Simulation summary

crystal, symmetry, method, remark, result
Cu2TlBr3, "Cmcm, orthorhombic", r2SCAN+rVV10, -, magnetic moment 0.00 μB per atom
Cu3AsS4, P-43m, r2SCAN meta-GGA, -, magnetic moment 0.00 μB per atom
monoclinic gadolinium(III) oxide, "C2/m, monoclinic", r2SCAN meta-GGA, the magnetic order is undecided, magnetic moment 0.00 μB per atom
ordered AlAs0.25P0.75, "Pm, monoclinic", DD-r2SCANH with spin-orbit coupling, -, calculated bandgap energy 2.70 eV
MnTh2Si3, "P6/mmm, hexagonal", r2SCAN meta-GGA, -, E_form -0.69 eV atom⁻¹
Se2S6I2, "C2/c, monoclinic", r2SCAN+rVV10, -, volume 31.4 Å³ per atom
Tc2BaGe2, "I4/mmm, tetragonal", r2SCAN meta-GGA, -, E_form -0.26 eV atom⁻¹
AgK2F6, "C2/m, monoclinic", HSE06 hybrid DFT, -, volume 15.7 Å³ per atom
YLiCs2F6, "Fm-3m, cubic", DD-r2SCANH with spin-orbit coupling, -, calculated bandgap energy 12.60 eV
Ni9Co3Mg2Ca4, "P3m1, trigonal", "the learned potential PET-OMATPES, at its own relaxed structure and not DFT's", -, "MLIP-relaxed volume 14.58 Å³ per atom; formation energy ΔEf with structures relaxed and evaluated by a machine-learned interatomic potential -0.071 eV atom⁻¹; ML-potential decomposition energy (negative if stable, all structures relaxed with the same potential) 45 meV/atom"
phosphorus(III) iodide (PI3), "P6_3, hexagonal", HSE06 hybrid DFT, -, calculated direct gap Eg^dir 2.62 eV
ThCaI4, "P3m1, trigonal", r2SCAN+rVV10, -, E_form -1.50 eV atom⁻¹
Na2Tl10O5I2, C2/m, r2SCAN+rVV10, -, theoretical density 8.21 g/cm³; decomposition energy (negative if stable) 48 meV/atom; crystal binding energy relative to isolated atoms 3.06 eV atom⁻¹
SnPdMg2Pr, "I4/mmm, tetragonal", r2SCAN meta-GGA, -, theoretical density 6.01 g/cm³; decomposition energy (negative if stable) 7 meV/atom
BiSr2H, "P4/mmm, tetragonal", HSE06 hybrid DFT, -, calculated direct gap Eg^dir 0.87 eV
HfMnIr2, Fm-3m, DFT (PBE), -, volume 16.1 Å³ per atom
La2C3N6, "R-3c, rhombohedral", r2SCAN+rVV10, -, volume 19.2 Å³ per atom
CsMo3O9, C2/m, r2SCAN+U, -, theoretical density 4.63 g/cm³; decomposition energy (negative if stable) 17 meV/atom
LaCaNaSb2, "P3m1, trigonal", r2SCAN meta-GGA, -, theoretical density 4.38 g/cm³; decomposition energy (negative if stable) 64 meV/atom; crystal binding energy relative to isolated atoms 3.56 eV atom⁻¹
BaGaGeBi, I4/mmm, DFT (PBE), -, magnetic moment 0.00 μB per atom
AuAsO4, "C2/c, monoclinic", r2SCANh, -, volume 15.3 Å³ per atom
Tl2W3Mo3Te6, P-6, r2SCAN meta-GGA, -, B0 38 GPa
Mo5As4, "I4/m, tetragonal", DFT (PBE), -, B0 152 GPa
Co4Si, P-3m1, r2SCAN meta-GGA, -, theoretical density 7.41 g/cm³; decomposition energy (negative if stable) 290 meV/atom; crystal binding energy relative to isolated atoms 4.62 eV atom⁻¹; density of states at the Fermi level 0.52 per eV per atom